Computed values

formula & case & theory & remark & result \\
\hline
GaN(0001) partially F-terminated, 3 F to every 4 top-layer Ga & recoil ejection of F from the surface, PKA: F with 2 F–Ga bonds to the surface, depth from topmost atom: 0.50 Å, direction: outward normal, cell: 1.05 nm², temperature: 0 K & r2SCAN meta-GGA & not checked against measurements & single-point removal energy of neutral F with no geometry optimization 5.91 eV \\
one tin atom incorporated on the ruthenium sublattice of RuAl at 4.2 Å below the Al/Ru-terminated (110) face & - & BEEF-vdW on rescaled rev-vdW-DF2 geometries & the same calculation in rev-vdW-DF2 missed its lab check on pure metals & substitutional energy of Sn at the Ru site (reference states: crystalline α-Sn and Ru) 1.48 eV \\